Simulation summary

Compound, Space group, Case, Theory, Remark, Result
Ti3Co5Al2, P4/mmm, -, SevenNet-0 (machine-learned potential), -, softest optical mode frequency at q = 0 (negative if unstable) 67.59 cm⁻¹
Ge2As2Te5, P-3m1, "Cl substituting for Ge, 1 in 8", r2SCAN+rVV10, -, substitution energy E_sub 0.0 eV
CdZnS2, P-4m2, "neutral interstitial O, pure-element reservoirs, 32-atom supercell", MS-B86bl, doubtful: it includes the strain energy of another functional's geometry, ΔEf 0.4 eV
Bi2Te3-type In2Te3, -, "Cd substituting for In, 1/14 substitution", PET-OMAD-S (machine-learned potential), doubtful: it includes the strain energy of another functional's geometry, substitution energy E_sub 0.3 eV
Pd3In, Pm-3m, -, WC, -, "near-Fermi-level density of states (DOS, window half-width ≈ 0.4 eV) 0.755 states/eV per atom"
SrNi6P2, P4/mmm, "neutral Ni vacancy (12-fold site), 36-atom cell, from the pure elements", DFT (PBEsol), -, ΔEf 1.3 eV
(100) Sc3Pd2 surface, P4/mbm, 10.9 Å thick film, r2SCAN+rVV10, -, "near-Fermi-level density of states (DOS, window half-width ≈ 0.2 eV) 1.025 states/eV per atom"
Cr4N, Fdd2, "(110) surface, 9.4 Å film", hybrid DFT (HSE06), doubtful: it includes the strain energy of another functional's geometry, surface energy per unit area 2.5 J/m²
(110) MnCoCdSi surface, P4mm, 7.8 Å thick film, r2SCAN+rVV10, -, magnetization M 0.9 Bohr magnetons per atom
Y8CP3S4, R-3m, "neutral Y self-interstitial, 32-atom supercell", OFR2, -, "near-Fermi-level density of states (DOS, window half-width ≈ 0.4 eV) 0.368 states/eV per atom"
(100) La2Sc2Sb2P surface, I4/mmm, 4.8 Å thick film, DFT (r2SCAN), -, surface energy per unit area 0.8 J/m²
In7PdSb8, Cm, two dopants in close proximity, DFT (PBEsol), doubtful, energy change ΔE on forming the pair from isolated defects 0.004 eV
Li2TaNbO6, R3, "Zr substituting for Ta, 1/4 substitution", DFT (r2SCAN), -, net magnetic moment of the simulation cell (spin only) 1 Bohr magnetons; highest spin magnetic moment among all atomic sites 0.121 Bohr magnetons
SnGe2SiO8, P2/m, -, r2SCAN+D3(BJ)+SOC, -, theoretical widest band gap in the vicinity of the Fermi level 2.731 eV; theoretical HOMO-LUMO energy gap ΔEHL 2.731 eV
YLuBi2O8, C2, -, SevenNet-0 (machine-learned potential), -, volume per atom 13 Å^3/atom
(100) Rh2Ge surface, Pnma, 5.4 Å thick film, DFT (r2SCAN), -, "near-Fermi-level density of states (DOS, window half-width ≈ 0.2 eV) 0.794 states/eV per atom"